Calculated properties

When the reaction HF* → F* + H* on Ru(0001) precovered with 11.8 F per nm² (1.02 nm² cell) is calculated with harmonic transition-state theory on r2SCAN+rVV10//rev-vdW-DF2 (remark: the same calculation in rev-vdW-DF2 missed its lab check on clean surfaces' barriers), the log10 of the backward rate constant in site⁻¹ s⁻¹ at 300 °C and unit coverages is 9.4 and the log₁₀ of the reaction probability per gas-surface collision at 300 °C, without blocking by the layer is -11.6.